DFT results

According to PBEsol, hexagonal LiO (P63/mmc) (+1% biaxial strain in the (11-20) plane) has a strain energy of 0.839 meV per atom and a mean biaxial stress (tension positive) of 1.645 GPa.